Simulation summary

Cr₂MnO₅ in Cmcm was studied in r²SCAN+rVV10, where its bulk modulus equals 199 GPa.
zinc-blende GaP in F-43m was studied in DFT-r2SCAN, where its density equals 4.12 g/cm³ and its cohesive energy equals 3.64 eV/atom. When it is measured, the density is 4138 kg/m³, or 4.138 g/cm³ (zincblende, 298 K) and the cohesive energy is 3.56 eV per atom.
La₂O₅Si in Cmc2₁ was studied in DFT-r2SCAN, where its density equals 5.50 g/cm³, its energy above competing phases equals 113 meV/atom and its cohesive energy equals 6.82 eV/atom.
Within DFT-r2SCAN, Al₁₂BaCd₄S₁₂Se₆Te₃ in Fmm2 is found to have a bulk modulus of 30 GPa.